Compound & Symmetry & System & Method & Result \\
\hline
RuCo5 & P-62m & - & PBEsol+SOC & density of states within about 0.2 eV of the Fermi energy 1.515 states/eV per atom; maximum atom-resolved spin moment 1.577 Bohr magnetons; max. abs. orbital moment on a single atom 0.075 Bohr magnetons \\
MoPd4Ag & Pmmm & +2.4% biaxial strain in the (010) plane & HSE06 hybrid DFT & density of states within about 0.2 eV of the Fermi energy 0.397 states/eV per atom \\
Rh₄Cr₃ & I4/mmm & ε_biax = -3% in the (001) plane & r2SCAN meta-GGA & density of states within about 0.2 eV of the Fermi energy 0.906 states/eV per atom; E(ε) − E(0) 34.73 meV per atom; mean in-plane stress (negative in compression) -14.56 GPa \\
α-tantalum & - & +3.38% shear, axes [001] and [110] & r2SCAN+rVV10 & density of states within about 0.2 eV of the Fermi energy 1.293 states/eV per atom; mean Fermi speed 6.057 10⁵ m/s; E(ε) − E(0) 4.578 meV per atom; shear component of the stress tensor 2.402 GPa \\
tetragonal Nb₄N₃ & - & +2.25% shear, axes [001] and [100] & r2SCAN meta-GGA & density of states within about 0.2 eV of the Fermi energy 0.363 states/eV per atom; E(ε) − E(0) 2.039 meV per atom; shear component of the stress tensor 2.410 GPa \\
Cr₅V₃ & P4/mmm & under biaxial strain of +2% in the (110) plane, other dimensions fixed & DFT (PBEsol) & density of states within about 0.2 eV of the Fermi energy 0.636 states/eV per atom; E(ε) − E(0) 14.66 meV per atom; mean in-plane stress (negative in compression) 10.21 GPa \\
NbCo4B2 & Cmmm & spins ferromagnetic & HSE06 hybrid DFT & density of states within about 0.2 eV of the Fermi energy 0.301 states/eV per atom; spin polarisation in the vicinity of the Fermi level -23.65 %; maximum atom-resolved spin moment 1.824 Bohr magnetons \\
MoHf₈ & I4/mmm & - & vdW-DF-C09 & density of states within about 0.2 eV of the Fermi energy 1.482 states/eV per atom \\
Ni2Te & Cmcm & - & optB86b-vdW & density of states within about 0.2 eV of the Fermi energy 1.229 states/eV per atom \\
Ca₆Eu & R-3 & - & HSEsol & density of states within about 0.2 eV of the Fermi energy 1.011 states/eV per atom; spin polarisation in the vicinity of the Fermi level 18.36 %; maximum atom-resolved spin moment 7.322 Bohr magnetons \\
Nb₂WV₂ & R-3m & lattice parameters set to V₂WMn₂ values & LAK & density of states within about 0.2 eV of the Fermi energy 0.881 states/eV per atom \\
CuBaSO & Pmmm & - & r2SCAN+D3(BJ)-ATM & density of states within about 0.2 eV of the Fermi energy 0.364 states/eV per atom; mean Fermi speed 4.683 10⁵ m/s \\
Ba2SrGaO & P4/mmm & - & LAK & density of states within about 0.2 eV of the Fermi energy 0.664 states/eV per atom \\
Sn₄Au₂Pd & R-3m & - & HSE12s & density of states within about 0.2 eV of the Fermi energy 0.366 states/eV per atom \\
Tl₂Te₅ & C2/m & - & DFT (PBEsol) & density of states within about 0.2 eV of the Fermi energy 0.382 states/eV per atom \\
PtZrSe₃Te & Cm & under 1.5 GPa pressure & HSE06+D3(BJ) & density of states within about 0.2 eV of the Fermi energy 0.097 states/eV per atom \\